{"compound": "Zr₂Co₅AlB₂", "space_group": "P4/mbm", "method": "DFT-r2SCAN", "Bader partial charge averaged over Zr sites [e]": 1.61, "Bader partial charge averaged over Co sites [e]": -0.71, "Bader partial charge averaged over Al sites [e]": 1.57, "Bader partial charge averaged over B sites [e]": -0.62}
{"compound": "Ta5GaSi2", "space_group": "I4/mcm", "method": "DFT-r2SCAN", "bandgap calculated with spin–orbit coupling (SOC) [eV]": 0.00}
{"compound": "NiCoP2S6", "space_group": "C2", "method": "DFT-HSE06", "theoretical band-gap energy [eV]": 2.87}
{"compound": "CoPd2O6", "space_group": "P-31m", "method": "DFT-HSE06", "theoretical min. direct gap [eV]": 2.59}
{"compound": "YScNi₂Al", "space_group": "Imm2", "method": "DFT-r2SCAN", "real part of the relative permittivity at 633 nm": -2.6, "imaginary part of the dielectric constant at a wavelength of 633 nm": 17}
{"compound": "YPtGa₆", "space_group": "P4/mmm", "method": "DFT-r2SCAN", "n(Ga 4p) per atom summed over filled states": 2.1, "EF-referenced center of mass of the occupied Ga 4p partial DOS [eV]": -4.10}
{"compound": "potassium orthonitrate", "space_group": "Pnma", "method": "DFT-r2SCAN", "modulus of rigidity [GPa]": 21.0, "Young's modulus [GPa]": 53.9, "Poisson's ratio ν": 0.29, "calculated density [g/cm3]": 2.65, "bulk modulus of elasticity [GPa]": 41.3, "universal anisotropic index": 0.34}
{"compound": "La₃C₂Br₃", "space_group": "C222₁", "method": "r2SCAN+rVV10", "n(Br 4p) per atom summed over filled states": 5.3, "EF-referenced center of mass of the occupied Br 4p partial DOS [eV]": -5.36}
{"compound": "PdPuI6", "space_group": "C2/m", "method": "r2SCAN+rVV10", "hole effective mass along [101̄] [mₑ]": 0.59, "hole effective mass along [101] [mₑ]": 7.1, "effective mass of holes in the b direction [mₑ]": 29}
{"compound": "Ag₂SnSeS₂", "space_group": "Cmc2₁", "system": "119Sn Mössbauer spectroscopy", "method": "r2SCAN+rVV10", "isomer shift (IS) at the Sn site relative to CaSnO₃ or SnO₂ [mm/s]": 1.59, "Sn Mössbauer ΔEQ [mm/s]": 1.03, "tin electric field gradient (Vzz) [×10²¹ V/m²]": -11.6, "EFG asymmetry parameter η at the Sn site": 0.65}
{"compound": "La₂ScRhPd₂Sn₃", "space_group": "Amm2", "method": "DFT-r2SCAN", "volume-normalised absorption cross-section of a small spherical particle in water over 400–700 nm [μm²/μm³]": 13, "volume-normalised absorption cross-section of a small spherical particle in water over 700–1350 nm [μm²/μm³]": 4.1}
{"compound": "Ba₈SrCa₂", "space_group": "C2/m", "method": "DFT-r2SCAN", "magnetization M [μ_B/atom]": 0.01}